Computed values

Rhenium replacing aluminum in ordered In0.25Al0.75As (space group P-43m) (ordered alloy) was studied in HSE06, where its lowest charge state that is stable equals -1 e. Within r2SCAN with HSE06 band edges, zinc in an interstitial position in cubic diamond (C) (remark: a lower state may be missing; a charge may not be stable) is found to have a lowest charge state that is stable of -2 e. Within DD-RSH-CAM, palladium replacing indium in ordered In0.125Al0.875N (space group Cm) (ordered alloy) (remark: a charge may not be stable) is found to have a lowest charge state that is stable of -3 e. Within HSE06, boron in an interstitial position in 3R-MoS2 (remark: a lower state may be missing; a charge may not be stable; this method missed its lab check) is found to have a lowest charge state that is stable of -2 e. Palladium in an interstitial position in rhombohedral Bi2Se3 (space group R-3m) was studied in DD-RSH-CAM (remark: a lower state may be missing; a further charge may be stable; this method missed its lab check), where its lowest charge state that is stable equals 0.00 e. Within HSE06, argon in an interstitial position in C-type Sc2O3 (remark: the carriers may be the host's own; a lower state may be missing; a charge may not be stable; this method missed its lab check) is found to have a lowest charge state that is stable of -2 e. Within r2SCAN+rVV10 with HSE06 band edges, boron in an interstitial position in AlSb (remark: a charge may not be stable; a lower state may be missing) is found to have a lowest charge state that is stable of -2 e. Within HSE06, tungsten replacing bismuth in BiSbTe3 (space group P2/m) (ordered alloy) (remark: this method missed its lab check) is found to have a lowest charge state that is stable of 0.00 e.